First-principles data

- Ca2Ni3Ge2 (Pmma), crystal structure from r²SCAN, cell edges b, c, a in order of increasing length: PBEsol + Boltzmann transport with a constant mean free path (remark: not checked against measurements) [ρ(B) − ρ(0)]/ρ(0) (orbital, B ⊥ J, mean of three axes, Bλ = 100 T nm) 2.6 %, [ρ(B) − ρ(0)]/ρ(0) (orbital, B ⊥ J, mean of three axes, Bλ = 1000 T nm) 54 %, longitudinal Lorentz-force magnetoresistance Δρ/ρ0 (three-axis mean, B × mean free path = 100 T nm) 1.4 %, longitudinal Lorentz-force magnetoresistance Δρ/ρ0 (three-axis mean, B × mean free path = 1000 T nm) 18 %
- Pt8In2As (P4/mmm), r2SCAN structure: LAK + Boltzmann transport with a constant mean free path (remark: not checked against measurements) [ρ(B) − ρ(0)]/ρ(0) (orbital, B ⊥ J, mean of three axes, Bλ = 100 T nm) 3.3 %, [ρ(B) − ρ(0)]/ρ(0) (orbital, B ⊥ J, mean of three axes, Bλ = 1000 T nm) 71 %, longitudinal Lorentz-force magnetoresistance Δρ/ρ0 (three-axis mean, B × mean free path = 100 T nm) 1.5 %, longitudinal Lorentz-force magnetoresistance Δρ/ρ0 (three-axis mean, B × mean free path = 1000 T nm) 20 %
- LuB12 (Fm-3m), r2SCAN lattice parameters and atomic positions: HSE06 + Boltzmann transport with a constant mean free path (remark: not checked against measurements) [ρ(B) − ρ(0)]/ρ(0) (orbital, B ⊥ J, mean of three axes, Bλ = 100 T nm) 0.31 %, [ρ(B) − ρ(0)]/ρ(0) (orbital, B ⊥ J, mean of three axes, Bλ = 1000 T nm) 14 %, longitudinal Lorentz-force magnetoresistance Δρ/ρ0 (three-axis mean, B × mean free path = 100 T nm) 0.15 %, longitudinal Lorentz-force magnetoresistance Δρ/ρ0 (three-axis mean, B × mean free path = 1000 T nm) 5.3 %
- hexagonal Li2Ca, r2SCAN lattice parameters and atomic positions: HSE06 + Boltzmann transport with a constant mean free path (remark: not checked against measurements) [ρ(B) − ρ(0)]/ρ(0) (orbital, B ⊥ J, mean of three axes, Bλ = 100 T nm) 8.0 %, [ρ(B) − ρ(0)]/ρ(0) (orbital, B ⊥ J, mean of three axes, Bλ = 1000 T nm) 110 %, longitudinal Lorentz-force magnetoresistance Δρ/ρ0 (three-axis mean, B × mean free path = 100 T nm) 4.3 %, longitudinal Lorentz-force magnetoresistance Δρ/ρ0 (three-axis mean, B × mean free path = 1000 T nm) 47 %